Computed values

SrZn2 in Imma, (110) surface, ending in half a plane of Sr over Zn; r²SCAN; displacement of surface strontium atoms away from the middle of the slab 0.05 angstrom
TaCoB2 in Pnma, (001) surface plane, B termination above Ta; r²SCAN; displacement of surface boron atoms away from the middle of the slab -0.10 angstrom